Simulation summary

ScGaN₂ (scandium gallium nitride) (space group P3m1), (112̄0) surface plane, d_slab = 5.0 Å by DFT-PBE → ionization potential (IP) 4.14 eV
Ga₃AlP₂As₂ (space group Cm), (010) surface plane, d_slab = 9.8 Å by RPBE → ionization potential (IP) 5.06 eV
WMoTe4 (space group Cm), sheet, 2 layers by revTPSS (remark: doubtful) → ionization potential (IP) 4.81 eV
BiSbSe₂Te, Se_Te⁰ (next to 2 Bi and 4 Sb) in a sheet, supercell size: 20 atoms by DFT-PBE → ionization potential (IP) 5.31 eV
rock-salt sodium bromide (space group Fm3̄m), (001) surface plane, d_slab = 8.9 Å by DFT-PBEsol → ionization potential (IP) 6.37 eV
CuPt-ordered Ga₂AsSb (space group R3m), (112̄0) surface plane, d_slab = 10.4 Å by DFT-PBEsol → ionization potential (IP) 4.68 eV
GaAlP₂ (gallium aluminum phosphide) (space group R3m), (112̄0) surface plane, d_slab = 5.8 Å by HSE06@PBE → ionization potential (IP) 6.03 eV
Na₂ReI₄Br₂, 2D sheet by DFT-HSE06 → ionization potential (IP) 7.09 eV
GeSiO₄ (space group Cmmm), (100) surface plane, d_slab = 6.1 Å by DFT (LDA) → ionization potential (IP) 8.61 eV
Sr₂TiSnO₆ (strontium titanium tin oxide) (space group I4/m), (100) surface plane, d_slab = 8.5 Å by DFT-PBE → ionization potential (IP) 6.09 eV
InGaAsSb (space group P3m1), (112̄0) surface plane, d_slab = 8.6 Å by PBE+D3 → ionization potential (IP) 4.84 eV
w-boron nitride, (112̄0) surface plane, d_slab = 6.4 Å by HSE06@PBE → ionization potential (IP) 7.29 eV
CdZnTe₂ (cadmium zinc telluride) (space group P3m1), (112̄0) surface plane, d_slab = 6.8 Å by DFT-PBE → ionization potential (IP) 5.46 eV
NiAs-type magnesium telluride, (101̄0) surface plane, d_slab = 14.7 Å by AM05 → ionization potential (IP) 5.57 eV
WMoO₄ (tungsten molybdenum oxide) (space group Cm), 2D sheet, 2L by PBEsol+U → ionization potential (IP) 6.49 eV
PtS₂ (platinum disulphide) (space group P3̄m1), 2D sheet, 2L by DFT-HSE06 → ionization potential (IP) 5.96 eV